DFT results

| Compound | Case | Functional | Remark | Stable charge with the Fermi level at the VBM of bixbyite In2O3 [e] | Stable charge with the Fermi level at the CBM of bixbyite In2O3 [e] |
|---|---|---|---|---|---|
| complex of one oxygen vacancy and one added hydrogen atom near the boundary between an amorphous Al2O3 film and bixbyite-phase In2O3(001) | located in bixbyite-type In2O3 at a distance of 0.0 Å from interface 1 | HISS | one site in one model; shallow levels aren't counted; the passivant doesn't stay bonded at the defect; a nearby site is lower; a lower state of another sort isn't counted | 3 | 1 |